Simulation summary

According to PET-MAD-S 1.6 (machine-learned potential), In5Cl2Br3 in C2/m has a polycrystalline shear modulus in the Voigt-Reuss-Hill approximation of 4.70 GPa, a Hill Young's modulus E_H of 13.04 GPa, a maximum phonon frequency at Γ (simulation cell) of 123.7 cm^-1, a Poisson's ratio (Voigt–Reuss–Hill average) of 0.389, a longitudinal sound speed in the polycrystalline material of 2.457 km/s and a transverse acoustic velocity v_T in polycrystalline form of 1.048 km/s. At the MACE-MPA-0 (machine-learned potential) level, Rb2AgNbO4 in I-4 shows a polycrystalline shear modulus in the Voigt-Reuss-Hill approximation of 8.69 GPa, a Hill Young's modulus E_H of 24.11 GPa, an elastic stiffness coefficient c11 of 62.33 GPa, an elastic stiffness coefficient c12 of 25.45 GPa, an elastic stiffness coefficient c13 of 32.63 GPa and an elastic stiffness coefficient c33 of 33.37 GPa. At the PET-OMat-S (machine-learned potential) level, CaIrRuGe2 in I-4m2 shows a polycrystalline shear modulus in the Voigt-Reuss-Hill approximation of 57.10 GPa, a Hill Young's modulus E_H of 146.1 GPa, an elastic stiffness coefficient c11 of 201.9 GPa, an elastic stiffness coefficient c12 of 69.12 GPa, an elastic stiffness coefficient c13 of 74.85 GPa and an elastic stiffness coefficient c33 of 158.3 GPa. According to PBEsol, KNaZn2P2 in P4mm has a polycrystalline shear modulus in the Voigt-Reuss-Hill approximation of 21.31 GPa, a Hill Young's modulus E_H of 52.51 GPa, an elastic stiffness coefficient c11 of 98.97 GPa, an elastic stiffness coefficient c12 of 16.34 GPa and an elastic stiffness coefficient c13 of 17.45 GPa. According to PET-OMAD-S+D3(BJ) (machine-learned potential), YSc4InN6 in Pmmm has a polycrystalline shear modulus in the Voigt-Reuss-Hill approximation of 139.9 GPa, a Hill Young's modulus E_H of 340.4 GPa, a Poisson's ratio (Voigt–Reuss–Hill average) of 0.217, a longitudinal sound speed in the polycrystalline material of 8.337 km/s, a transverse acoustic velocity v_T in polycrystalline form of 5.014 km/s and a Debye temperature (elastic) of 728.8 K. At the MACE-MPA-0 (machine-learned potential) level, Ge3Si6C in Cm shows a polycrystalline shear modulus in the Voigt-Reuss-Hill approximation of 41.77 GPa, a Hill Young's modulus E_H of 106.0 GPa, a Poisson's ratio (Voigt–Reuss–Hill average) of 0.269, a Vickers hardness H_V from an empirical formula of 6.307 GPa, a longitudinal sound speed in the polycrystalline material of 6.154 km/s and a transverse acoustic velocity v_T in polycrystalline form of 3.458 km/s. According to PET-OMAD-S (machine-learned potential), CdZn6S7 in R3m has a polycrystalline shear modulus in the Voigt-Reuss-Hill approximation of 30.23 GPa, a Hill Young's modulus E_H of 79.66 GPa, an elastic stiffness coefficient c11 of 119.6 GPa, an elastic stiffness coefficient c12 of 51.15 GPa, an elastic stiffness coefficient c13 of 44.48 GPa and an elastic stiffness coefficient c33 of 135.8 GPa. According to PET-OMat-S (machine-learned potential), Hf4AgN2S in P-6m2 has a polycrystalline shear modulus in the Voigt-Reuss-Hill approximation of 78.18 GPa, a Hill Young's modulus E_H of 200.1 GPa, an elastic stiffness coefficient c11 of 257.1 GPa, an elastic stiffness coefficient c12 of 85.52 GPa, an elastic stiffness coefficient c13 of 109.5 GPa and an elastic stiffness coefficient c33 of 240.0 GPa. At the EAM (force field) level, Zr8FeNiCo2 in P422 (remark: doubtful: it relaxed to a cell whose proportions differ from the given one's by over 8%) shows a polycrystalline shear modulus in the Voigt-Reuss-Hill approximation of 37.53 GPa, a Hill Young's modulus E_H of 102.6 GPa, a maximum phonon frequency at Γ (simulation cell) of 266.3 cm^-1, an excess enthalpy over a mechanical mixture of I422 Zr4FeCo and I422 Zr4NiCo of -0.002 meV per atom, a Poisson's ratio (Voigt–Reuss–Hill average) of 0.366 and a longitudinal sound speed in the polycrystalline material of 4.913 km/s. At the HSE06 level, Cr5Ta in P6/mmm shows a polycrystalline shear modulus in the Voigt-Reuss-Hill approximation of 52.77 GPa, a Hill Young's modulus E_H of 148.2 GPa, a Poisson's ratio (Voigt–Reuss–Hill average) of 0.405, a longitudinal sound speed in the polycrystalline material of 5.889 km/s, a transverse acoustic velocity v_T in polycrystalline form of 2.356 km/s and a Debye temperature (elastic) of 339.3 K. According to rev-vdW-DF2, InAlS3 in R3m has a polycrystalline shear modulus in the Voigt-Reuss-Hill approximation of 21.55 GPa, a Hill Young's modulus E_H of 55.12 GPa, an elastic stiffness coefficient c11 of 110.2 GPa, an elastic stiffness coefficient c12 of 37.03 GPa and an elastic stiffness coefficient c13 of 19.45 GPa. At the PBEsol level, Ni2Zn2Ge in P-3m1 shows a polycrystalline shear modulus in the Voigt-Reuss-Hill approximation of 59.41 GPa, a Hill Young's modulus E_H of 156.3 GPa, an elastic stiffness coefficient c11 of 228.8 GPa, an elastic stiffness coefficient c12 of 117.9 GPa, an elastic stiffness coefficient c13 of 83.09 GPa and an elastic stiffness coefficient c33 of 243.2 GPa.